Relaxed structures from a DFT study of a free-standing 0.68 nm thick (112) film of NbAs (I41md); 6 atomic layers, unlike faces with the top one Nb-terminated, with 3.2 N atoms/nm² adsorbed in an ordered layer on the top face

They can include metastable forms, forms that only their symmetry keeps from distorting, and reference structures, such as a clean host or a free molecule. Many lattices were held, and may come from another functional.

A film (6 As, 1 N and 6 Nb atoms), relaxed in PBEsol:
13
Lattice="4.9062 0 0 0 6.3826 0 0 0 19.9" pbc="T T F"
As 3.777 2.216 7.385
As 2.393 5.374 7.498
Nb 1.308 1.294 7.913
Nb 4.853 4.496 8.018
As 1.323 3.131 9.619
As 4.872 0.035 9.675
Nb 3.756 2.328 10.139
Nb 2.464 5.476 10.247
N 1.315 5.058 12.044
Nb 1.291 3.118 12.094
Nb 0.128 0.163 12.174
As 3.749 4.036 12.251
As 2.661 1.063 12.403

A film (6 As, 1 N and 6 Nb atoms), relaxed in PBEsol:
13
Lattice="4.9062 0 0 0 6.3826 0 0 0 19.9" pbc="T T F"
As 3.816 2.189 7.502
As 2.477 5.373 7.504
Nb 1.353 1.283 8.013
Nb 0.043 4.458 8.028
As 0.058 6.339 9.728
As 1.329 3.122 9.768
Nb 3.763 2.253 10.216
Nb 2.522 5.455 10.206
As 2.751 0.823 12.251
Nb 1.289 3.116 12.308
As 3.75 4.107 12.28
Nb 0.254 6.346 12.251
N 1.081 1.435 13.308

A film (6 As, 1 N and 6 Nb atoms), relaxed in PBEsol:
13
Lattice="4.9062 0 0 0 6.3826 0 0 0 19.9" pbc="T T F"
As 2.395 5.426 7.449
As 3.784 2.231 7.482
Nb 1.328 1.34 7.988
Nb 4.873 4.532 7.963
As 4.879 0.012 9.69
As 1.224 3.195 9.699
Nb 3.668 2.304 10.211
Nb 2.426 5.509 10.159
Nb 0.049 0.18 12.149
As 2.477 0.956 12.21
As 3.785 4.275 12.209
Nb 1.319 3.365 12.266
N 2.502 3.933 13.575

A film (6 As, 1 N and 6 Nb atoms), relaxed in PBEsol:
13
Lattice="4.9062 0 0 0 6.3826 0 0 0 19.9" pbc="T T F"
As 3.753 2.107 7.493
As 2.426 5.298 7.451
Nb 1.262 1.196 8.012
Nb 4.904 4.376 8.044
As 1.269 3.021 9.806
As 0.05 6.229 9.795
Nb 2.515 5.293 10.094
Nb 3.74 2.166 10.175
As 2.45 0.738 11.9
As 3.536 3.998 12.253
Nb 4.869 0.051 12.426
Nb 0.982 2.805 12.476
N 0.092 1.576 13.607

A film (6 As, 1 N and 6 Nb atoms), relaxed in r2SCAN:
13
Lattice="4.9062 0 0 0 6.3826 0 0 0 19.9" pbc="T T F"
As 3.785 2.101 7.444
As 2.389 5.297 7.399
Nb 1.275 1.198 7.994
Nb 4.889 4.382 8.023
As 1.261 3.034 9.799
As 0.058 6.234 9.787
Nb 2.523 5.294 10.071
Nb 3.735 2.163 10.168
As 2.454 0.73 11.901
As 3.528 4.001 12.282
Nb 4.863 0.07 12.464
Nb 0.964 2.789 12.515
N 0.121 1.56 13.685

A film (6 As, 1 N and 6 Nb atoms, net moment 1 μB), relaxed in r2SCAN:
13
Lattice="4.9062 0 0 0 6.3826 0 0 0 19.9" pbc="T T F"
As 3.807 2.08 7.431
As 2.374 5.269 7.382
Nb 1.303 1.184 7.997
Nb 4.863 4.374 8.028
As 1.267 3.045 9.802
As 0.056 6.242 9.799
Nb 2.526 5.31 10.072
Nb 3.738 2.172 10.17
As 2.453 0.739 11.909
As 3.519 4.008 12.286
Nb 4.866 0.068 12.46
Nb 0.954 2.798 12.514
N 0.122 1.564 13.681
